Calculated properties

| compound | space group | system | functional | formation energy [eV/atom] | measured |
|---|---|---|---|---|---|
| LN-type zinc metatitanate | - | - | DFT-r2SCAN | -2.6 | ZnTiO3 (R-3): formation enthalpy -309.1 kcal/mol, or -2.681 eV/atom (298 K) |
| Nb3Se2 | I4/mmm, tetragonal | - | r²SCAN+D4 | -0.7 | - |
| LiSiB | F-43m, cubic | - | r²SCAN+rVV10 | -0.2 | - |
| Ta24W7Fe | Fmmm, orthorhombic | - | DFT-r2SCAN | 0.0 | - |
| ScSbTe3 | R3m, rhombohedral | - | r²SCANh | -0.8 | - |
| MgHg24Cd12Se36 | P1, triclinic | no spin | r²SCAN+rVV10 | -0.4 | - |
| Co2Al3 | P-3m1, trigonal | - | DFT-r2SCAN | -0.3 | - |
| Sr3Ga2N4 | Pnna, orthorhombic | - | r²SCAN+rVV10 | -0.9 | - |
| Pr24Mg7Ga | P4/mmm | no spin | DFT-r2SCAN | -0.1 | - |
| Y5HfN6 | C2/m, monoclinic | - | DFT-r2SCAN | -2.0 | - |
| V5Al2C3 | R-3m, rhombohedral | - | DFT-r2SCAN | -0.6 | - |
| BaCuTeF | P4/nmm, tetragonal | - | DFT-r2SCAN | -2.1 | - |
| Y3Pt4Si4 | Immm, orthorhombic | - | DFT-r2SCAN | -1.2 | - |
| Mg26PdSe27 | Fm-3m, cubic | - | B3LYP | -1.4 | - |
| dicobalt nitride | P4/mmm, tetragonal | - | DFT-r2SCAN | 0.2 | - |
| LaCuGa2 | Cmmm, orthorhombic | - | DFT-r2SCAN | -0.6 | - |
| Sb2Te3 | P-3m1 | - | r²SCAN+rVV10 | -0.1 | Sb2Te3 (rhombohedral, R-3m): formation enthalpy -56.5 kJ/mol, or -0.117 eV/atom (298 K) |
| LuAg4Ir3(SO4)8 | C2/m, monoclinic | - | DFT-HSE06 | -1.2 | - |
| SrAu2 | Imma, orthorhombic | - | r²SCAN+rVV10 | -0.8 | - |
| Fe3CoAl4 | P4/mmm, tetragonal | - | DFT-r2SCAN | -0.3 | - |
| Sr4Al2O6(O2) | P21/c, monoclinic | - | DFT-r2SCAN | -2.9 | - |
| CuAl7 | Fm-3m | - | DFT-r2SCAN | 0.0 | - |
| Ni4Pb3Si | P21/m | - | DFT-r2SCAN | 0.0 | - |
| Ag16In7B8AsS32 | I-4, tetragonal | - | DFT-HSE06 | -0.4 | - |